Calculated properties

## cubic Sr8N4O [F-43m], (001)-oriented surface, film 5.4 angstroms in thickness
mBEEF results
remark: doubtful: it includes the strain energy of another functional's geometry
surface formation energy: 0.39 J m⁻²

## AuAlS2 [C2/c], (001) surface, 5.8 Å film
HSE12s results
computed smallest direct gap: 3.059 eV

## orthorhombic RbKS [Pnma], (010)-oriented surface, film 9.9 angstroms in thickness
DFT (LDA) results
computed bandgap: 1.84 eV

## tetragonal In4BiTe2 [I41/amd], P_Te, site fraction 1/8
DFT-r2SCAN results
ΔE_sub: 0.72 eV

## BaFe2Al9 [P6/mmm], neutral Fe vacancy, 24-atom cell
DFT-r2SCAN results
density of states within about 0.4 eV of the Fermi energy: 0.392 states/eV per atom

## ScZr2Fe, film with its surfaces parallel to the (001) planes, thickness: approx. 8 Å, indexing: ordered cell, substitution: Co for outermost Fe
DFT-r2SCAN results
remark: doubtful
work function: 3.80 eV

## Ti3IrCo2 [P4/mmm]
PBEsol+DMFT results
maximum dynamically screened moment of a d shell in the paramagnetic state: 0.499 μ_B
highest instantaneous on-site magnetic moment of the d electrons: 1.627 μ_B

## tetragonal PdAg2 [I4/mmm], (001)-oriented surface, film 5.9 angstroms in thickness
r²SCAN+SOC results
remark: doubtful
work function: 4.23 eV

## triclinic Sn8Si7C [P1], V_Si^{×} (site 3 of 7), periodic cell with 32 atoms
HSE03 results
density of states within about 0.4 eV of the Fermi energy: 0.158 states/eV per atom

## BaCuSi2O6 [I4/mmm], neutral Cu-on-Si antisite, 40-atom cell, from the pure elements
DFT-r2SCAN results
energy of formation: 8.95 eV

## Mg3MoO6 [R-3], neutral H interstitial, 40-atom cell
DFT-PBEsol results
remark: doubtful: differences from other cells or methods may come from unequal k-meshes, smearings or other settings
largest local spin magnetic moment μ_spin: 0.211 μ_B

## orthorhombic CaAuAl2 [Cmcm], (001)-oriented surface, film 10.5 angstroms in thickness
DFT-HSE06 results
remark: doubtful: it includes the strain energy of another functional's geometry
surface formation energy: 1.39 J m⁻²

## Al3BN2P2 [P-4m2], neutral N vacancy, 64-atom cell, from the pure elements
TM results
remark: doubtful: it includes the strain energy of another functional's geometry
energy of formation: 5.02 eV

## KNa2P [Fm-3m], (110) surface, 5.1 Å film
vdW-DF-cx results
ionization potential (IP): 2.42 eV

## tetragonal CrPt2Al [P4/mmm], Ga_Al, 25% Ga-doped
DFT-r2SCAN results
density of states within about 0.4 eV of the Fermi energy: 0.464 states/eV per atom
spin polarisation in the vicinity of the Fermi level: 39.99 %
total magnetic moment per cell: 15.72 μ_B
largest local spin magnetic moment μ_spin: 3.551 μ_B

## orthorhombic MgCdHgS3 [Imm2], (010)-oriented surface, film 8.2 angstroms in thickness
DFT-HSE06 results
surface formation energy: 0.39 J m⁻²

## rhombohedral MgLa2MnO6 [R-3], Li_Mg, site fraction 1/4
DFT-PBEsol results
ΔE_sub: 2.55 eV

## tetragonal LiBaBi [P4/nmm], (100)-oriented surface, film 14.9 angstroms in thickness
DFT-HSE06 results
electron affinity χ: 1.86 eV

## hexagonal WMo2VTe8 [P-6m2], Nb_W, site fraction 1/4
vdW-DF2 results
remark: doubtful: the moment doesn't fit the electron count, so bands are partly filled on this k-mesh
total magnetic moment per cell: 4.191 μ_B
largest local spin magnetic moment μ_spin: 0.964 μ_B

## orthorhombic PuCo2Si2 [Fmmm], Co_Pu^{×}, periodic cell with 30 atoms
DFT-PBEsol results
mean outward relaxation of the nearest neighbours around the defect: -0.009 Å
max. displacement of host atoms: 0.032 Å

## trigonal Sr2Ag2PBi [P3m1], (11-20)-oriented surface, film 4.6 angstroms in thickness
DFT-PBEsol results
average nearest-neighbor distance ⟨d_NN⟩: 2.769 Å
extent of the slab's atomic coordinates along the surface normal: 3.685 Å
shortest interatomic distance: 2.551 Å

## orthorhombic Pd2In [Pnma], Au_Pd (site 1 of 2), site fraction 1/16
r²SCAN+rVV10 results
ΔE_sub: 0.36 eV

## orthorhombic Ti2Ta2Pt4Al5Cu3 [Fmm2]
DFT-PBEsol results
E_f: -0.46 eV atom⁻¹

## RuIr8 [I4/mmm], (110) surface, 17.2 Å film
DFT-HSE06 results
work function: 5.68 eV

## tetragonal Au3InSb2 [I4/mmm]
PET-OMAD-S (machine-learned potential) results
E_f: -0.04 eV atom⁻¹

## monoclinic Ag3In2GaSe6 [C2], In_Ag^{×} (site 1 of 4), 24-atom cell, chemical potentials of the pure elements
SCAN+rVV10 results
remark: doubtful: it includes the strain energy of another functional's geometry
energy of formation: 0.57 eV

## trigonal ordered Hf0.5Zr0.5As0.5P0.5 [P-3m1], V_Zr^{×}, periodic cell with 32 atoms
DFT-PBEsol results
density of states within about 0.4 eV of the Fermi energy: 0.367 states/eV per atom

## monoclinic Ti3SiO8 [P2/m], Bi_Si, site fraction 1/4
r²SCAN+D3(BJ)-ATM results
total magnetic moment per cell: 1 μ_B
largest local spin magnetic moment μ_spin: 0.154 μ_B

## LaPdZnGa2 [I-4m2]
DFT-HSE06 results
remark: doubtful: it includes the strain energy of another functional's geometry
E_f: -0.75 eV atom⁻¹

## Cd3Zn3S4Se2 [C2]
HSE12 results
conduction-band effective mass: 0.17 m0

## YZr3 [P63/mmc], (0001) surface, 10.4 Å film
DFT-PBEsol results
computed bandgap: 0.00 eV

## Bi3InSb2Te9, V_Te^{×} (site 7 of 9) in a sheet, periodic cell with 30 atoms
DFT-PBEsol results
electron affinity χ: 4.54 eV